Calculated properties

triclinic CrGe2F6 (space group No. 2), nanosheet, 2 monolayers
functional: HISS
net magnetic moment μ: 0.44 μB per atom